According to B3LYP-D4/C-PCM, the second intermediate in the aqueous cleavage of the Si-O bond of SiF3-OB(OH)3⁻ (a cluster model of borosilicate glass) by water (helped by H3PO4) (3 further explicit waters, etchant at 1 mol/L, associative path; at this point: adduct) has a Si-O distance (bond to the leaving group) of 1.657 Å.